DFT results

La3IrC4 [C2/m] was studied in r2SCAN, where its nearest-neighbour C–C distance equals 1.33 Å, its minimum Ir–C interatomic distance equals 1.96 Å and its minimum La–C interatomic distance equals 2.58 Å.
YbTi2Al20 [Fd-3m] was studied in r2SCAN, where its DOS(EF) (with SOC) equals 0.37 per eV per atom.